Simulation summary

At the HSE06 hybrid DFT level, an O atom (bonded to 1 Si at 1.61 Å and 1 Hf at 1.93 Å with an angle of 156°; 1.5 Å into the amorphous SiO2 from the SiO2/HfO2 interface nearest the channel's upper face) in a stack of Si(001)/SiO2/HfO2 structure with aluminum incorporated in the gate dielectric (remark: one small model of the interface) shows an intrinsic-atomic-orbital (IAO) charge of O (ground state) of -0.82 e.

According to HSE06 hybrid DFT, an O atom (bonded to 2 Si at 1.60 Å with an angle of 164°; 5.5 Å from the defect's centre; 3.6 Å into the amorphous SiO2 from the interface) at interstitial H (charge +1; 4.8 Å into the amorphous SiO2 from the interface) in a stack of SiO2 on (001)-oriented Si0.5Ge0.5 strained to match the silicon lattice (remark: one small model of the interface; the alloy is an ordered stand-in) has an intrinsic-atomic-orbital (IAO) charge of O (ground state) of -0.92 e.